[r²SCAN] GaP (F4̄3m), Li_i at the 90° P-core Shockley partial, Burgers vector 1/6⟨112⟩, line along ⟨110⟩, glide plane (111), core structure: glide set, with the double-period reconstruction, one defect per 15.4 Å of line (remark: not checked against measurements; includes the potential of a charged line, which depends on the cell): +1/-1 charge-state transition energy at the dislocation core, referenced to the bulk valence band edge = 0.66 eV, -1/-2 charge-state transition energy at the dislocation core, referenced to the bulk valence band edge = 0.82 eV, -2/-3 charge-state transition energy at the dislocation core, referenced to the bulk valence band edge = 1.08 eV
[r²SCAN] SiC (F4̄3m), Fe_Si substitutional defect at a 90° Shockley partial with Si core, Burgers vector 1/6⟨112⟩, line along ⟨110⟩, glide plane (111), core structure: glide set, with the double-period reconstruction, one defect per 12.3 Å of line (remark: not checked against measurements): +1/0 charge-state transition energy at the dislocation core, referenced to the bulk valence band edge = 0.83 eV, 0/-1 charge-state transition energy at the dislocation core, referenced to the bulk valence band edge = 1.59 eV, +1/0 charge-state transition energy in the bulk crystal, away from the dislocation, referenced to the bulk valence band edge = 0.65 eV, 0/-1 charge-state transition energy in the bulk crystal, away from the dislocation, referenced to the bulk valence band edge = 0.93 eV
[HSE06 on r2SCAN geometries] BAs (F4̄3m), Si_B at the As core of the 30° Shockley partial dislocation, Burgers vector 1/6⟨112⟩, line along ⟨110⟩, glide plane (111), core structure: glide set, with its core atoms paired along the line, one defect per 13.5 Å of line (remark: not checked against measurements; includes the potential of a charged line, which depends on the cell): +1/-1 charge-state transition energy at the dislocation core, referenced to the bulk valence band edge = 0.72 eV
[HSE06 on r2SCAN geometries] GaAs (F4̄3m), O-on-As substitution at the Ga-core perfect 60° dislocation, Burgers vector 1/2⟨110⟩, line along ⟨110⟩, glide plane (111), core structure: glide set, with a 5/7 ring and a single period, one defect per 16.0 Å of line (remark: not checked against measurements; includes the potential of a charged line, which depends on the cell): +1/-1 charge-state transition energy at the dislocation core, referenced to the bulk valence band edge = 0.43 eV
[HSE06 on r2SCAN geometries] AlAs (F4̄3m), Mn_Al substitutional defect at a 90° Shockley partial with Al core, Burgers vector 1/6⟨112⟩, line along ⟨110⟩, glide plane (111), core structure: glide set, with the double-period reconstruction, one defect per 16.1 Å of line (remark: not checked against measurements; includes the potential of a charged line, which depends on the cell): +1/-1 charge-state transition energy at the dislocation core, referenced to the bulk valence band edge = 1.40 eV